amorphous InGaZnO₄ with 6.9 OH/nm², reaction O-H* + O-SiH2(NHtBu)* → (O)2SiH2* + tBuNH2 (later ligand exchange; following O-H* + SiH2(NHtBu)2 → O-SiH2(NHtBu)* + tBuNH2; the grafted Si is bonded to one O of the surface), cell cross-section 1.16 nm² parallel to the surface | r2SCAN+rVV10 (remark: not checked against measurements; may be largely strain; one patch of a glass that a learned potential made) | reaction energy (to the adsorbed products, before desorption): 0.58 eV